Crystal, Space group, Method, Result
V6MnAl, #38, r2SCAN, local magnetic moment on Mn 1.82 Bohr magnetons
InTiSe2, #187, r2SCAN, local magnetic moment on Ti 0.44 Bohr magnetons; local magnetic moment on Se -0.03 Bohr magnetons
Y2Ru3Ga, #166, r2SCAN, local magnetic moment on Y -0.15 Bohr magnetons; local magnetic moment on Ru 0.85 Bohr magnetons
KTl2PuBr6, P21/c, r2SCAN+U, local magnetic moment on Pu 4.81 Bohr magnetons